DFT results

DFT-r2SCAN run on HfO2 (space group Pca21), Al on Hf's site next to Ta on Hf's site, in its lowest form at each charge (remark: the supercell may bias an open shell's anisotropy; not checked against measurements) finished: lowest principal value of the elastic dipole (positive if it expands the crystal) (charge -1, Fermi level at the valence band top) = -9.4 eV, middle principal value of the elastic dipole (positive if it expands the crystal) (charge -1, Fermi level at the valence band top) = -7.0 eV, highest principal value of the elastic dipole (positive if it expands the crystal) (charge -1, Fermi level at the valence band top) = 2.6 eV